unsupported (101) nanosheet comprising 8 cationic layers of orthorhombic Pca21-HfO2, uncapped film with its in-plane lattice relaxed, polar direction c, areas of the unrelaxed cut, sides named by that cut's polarization / r2SCAN+rVV10 (remark: not checked against measurements; the film left that phase as it relaxed, and what it became depends on the search) / ⟨M–O⟩ bond length of 2-coordinated O at the negative polar (P⁻) termination 2.00 angstrom / Bader charge averaged over O atoms bound to 2 cations on the face with negative polarization charge -1.26 e / ⟨M–O⟩ bond length of 3-coordinated O at the negative polar (P⁻) termination 2.10 angstrom / Bader charge averaged over O atoms bound to 3 cations on the face with negative polarization charge -1.30 e